{"compound": "RbPtO6I", "space_group": "P312", "method": "MACE-MPA-0 (machine-learned potential)", "average volume per atom [Å³ per atom]": 17.3}
{"compound": "ilmenite zinc tin trioxide", "system": "Zn-site vanadium, dopant: V, 25%", "method": "DFT-PBEsol", "remark": "doubtful: the moment doesn't fit the electron count, so bands are partly filled on this k-mesh", "net spin magnetisation per cell [μ_B]": 2.469, "maximum site-projected spin moment [μ_B]": 1.884}
{"compound": "Ti2WNi", "space_group": "No. 225", "system": "neutral Ti_Ni defect, 32-atom simulation cell", "method": "r²SCAN+rVV10", "density of states within about 0.4 eV of the Fermi energy [states/eV per atom]": 0.686}
{"compound": "D023 MgAg3", "space_group": "I4/mmm", "system": "(100) surface, 10.2 Å film", "method": "PET-MAD-S 1.6 (machine-learned potential)", "surface energy σ [J m-2]": 1.04}
{"compound": "Sr2CuO2Cl", "space_group": "No. 166", "system": "N_O defect, 1 out of 8", "method": "DFT-r2SCAN", "net spin magnetisation per cell [μ_B]": 1, "maximum site-projected spin moment [μ_B]": 0.436}
{"compound": "Ta5W4Ru", "space_group": "P4/mmm", "system": "(110) surface, 6.8 Å film", "method": "DFT-r2SCAN", "density of states within about 0.2 eV of the Fermi energy [states/eV per atom]": 0.966}
{"compound": "Ba3CaMg2", "space_group": "No. 123", "system": "(110) surface plane, 9.0 Å thick film", "method": "DFT-HSE06", "density of states within about 0.2 eV of the Fermi energy [states/eV per atom]": 1.161}
{"compound": "Hf2MnRh", "space_group": "No. 123", "system": "Fe_Mn defect, 1 out of 8", "method": "DFT-PBEsol", "energy of substitution [eV]": -0.07}
{"compound": "TaIrSi", "space_group": "No. 62", "system": "Ti_Ta defect, 1 out of 8", "method": "DFT-PBEsol", "density of states within about 0.4 eV of the Fermi energy [states/eV per atom]": 0.371}
{"compound": "fergusonite gadolinium orthotantalate", "space_group": "No. 15", "system": "Ni_Ta defect, 1 out of 4", "method": "DFT-r2SCAN", "theoretical largest energy gap near the Fermi level [eV]": 2.556, "theoretical electronic gap between occupied and empty levels [eV]": 0.322}
{"compound": "MnFe3Ni3", "space_group": "R3m", "system": "Pt substituting for Ni (site 1 of 3), 16.7% Pt", "method": "DFT-r2SCAN", "lattice parameter a [Å]": 2.598, "lattice parameter c [Å]": 43.80, "average nearest-neighbor distance at the 12-coordinate dopant site [Å]": 2.635, "volume change per atom [%]": 4.408}
{"compound": "YPtPdIn", "system": "(110) film, about 12 Å thick", "method": "DFT-HSE06", "E_vac − EF [eV]": 3.58}